Simulation summary

## rock-salt GeC (space group Fm-3m), (001) plane strained biaxially by +3%, remaining dimensions unchanged
DFT-r2SCAN results
N(E) within ~0.2 eV of EF: 0.433 states/eV per atom
mean Fermi velocity ⟨vF⟩: 7.147 10⁵ m/s
E_strained − E_unstrained: 21.58 meV/atom
average in-plane stress (tensile positive): 10.53 GPa

## FeCoNi (space group P3m1)
DFT (LDA) results
N(E) within ~0.2 eV of EF: 1.295 states/eV per atom
mean Fermi velocity ⟨vF⟩: 2.353 10⁵ m/s
spin polarisation in the vicinity of the Fermi level: -65.54 %
maximum local spin moment: 2.446 Bohr magnetons

## Ru2LaNaO6 (space group P4/mmm)
optB88-vdW results
N(E) within ~0.2 eV of EF: 0.692 states/eV per atom
spin polarisation in the vicinity of the Fermi level: 8.81 %
maximum local spin moment: 0.238 Bohr magnetons

## Ta2Ti2CN (space group Pm)
DFT-PBEsol results
N(E) within ~0.2 eV of EF: 0.506 states/eV per atom